{"compound": "Tb-substituted polar orthorhombic HfO2 with Tb on 18.8% of cation sites and 4.69% of the O sites vacant to compensate it", "system": "cell and ions relaxed to zero stress, single Hf26Tb6O61 SQS cell", "method": "r2SCAN+rVV10", "remark": "not checked against measurements; the polar phase is strongly distorted", "bulk modulus (Voigt–Reuss–Hill average) [GPa]": 216, "G_VRH [GPa]": 92}
{"compound": "clean (110)-oriented molybdenum surface", "system": "one impact of a neutral 50 eV Ar atom, incident along the surface normal, impact point 0.1 Å from the centre of the widest gap among the topmost atoms, path 1.56 Å from one top Mo and 1.72 Å from another top Mo, substrate at 0 K, snapshot at maximum force on the projectile", "method": "r2SCAN+rVV10 on r2SCAN geometries", "remark": "not checked against measurements; one trajectory, not a mean", "potential energy change ΔE_pot from the resting slab and far-off projectile [eV]": 28.13}
{"compound": "C", "space_group": "Fd-3m", "system": "As on C's site next to interstitial H, net spin 1 μB at charge +1 and 0 μB at charge 0, in a metastable form at charge +1", "method": "DD-r2SCAN", "remark": "the pair isn't bound at some charges", "ε(0/+) − E_v [eV]": 2.16, "E_c − ε(0/+) [eV]": 3.43}
{"compound": "uncovered (110) surface of SnO2 in the rutile structure", "system": "reaction Sn(OiPr)3* + iPrOH(g) → Sn(OiPr)4* + H* (on O) at a top Sn atom (originally bonded to 5 O), cell area 1.29 nm²", "method": "rev-vdW-DF2//r2SCAN+rVV10", "remark": "not checked against measurements; a state may be metastable; sensitive to the slab's thickness", "reaction energy of the ligand's uptake [eV]": -0.61}
{"compound": "aqueous cleavage of the Si-O bond of Si((CH2)3NH2)(OH)2-OSiH3 (a cluster model of a low-k film or a silane's monolayer) by water (helped by H3PO4)", "system": "3 additional explicit H₂O, etchant at 1 mol L⁻¹, associative reaction path", "method": "PBE0-D3(BJ)/SMD//B3LYP-D4", "remark": "this method missed its lab check; in ωB97M-V/SMD it lies below a neighboring minimum, so is no barrier from that side", "free energy of TS1 (Si–O formation with H transfer) relative to the isolated reactants at 25 °C [kJ/mol]": 31.9}
{"compound": "the reactant complex of the gas-phase protolysis Al(CH3)(OH)2 + H2O → Al(OH)3 + CH4", "system": "singlet", "method": "ωB97M-V//ωB97X-D3(BJ)", "remark": "not checked against measurements", "enthalpy at 298 K with respect to the infinitely separated reactants [kJ/mol]": -79.4}
{"compound": "amorphous phase of In-Ga-Zn-O with 3:1:2 cation stoichiometry", "system": "O atom (bonded to 1 In, 1 Ga and 2 Zn; 2.91 Å from the defect) at interstitial H (charge -1; as a hydroxyl; nearest metals Ga at 2.4 Å, Ga at 2.5 Å, In at 2.6 Å, In at 2.7 Å and Zn at 3.2 Å)", "method": "LAK on r2SCAN geometries", "remark": "such values missed their lab check; a learned potential made the glass; it may ionize in a larger cell; metals trap two of the electrons, and in HSE06 such forms are almost never as stable as charge +1; the sign means little, as η is near 1", "¹⁷O quadrupolar coupling constant C_Q [MHz]": -3.19}
{"compound": "polar o-ZrO2 co-doped on the cation sublattice with Ga (3.12%) and V (3.12%)", "system": "cell and ions relaxed to zero stress, single Zr30GaVO64 SQS cell", "method": "r²SCAN", "remark": "not checked against measurements", "orientationally averaged ε_∞": 5.09}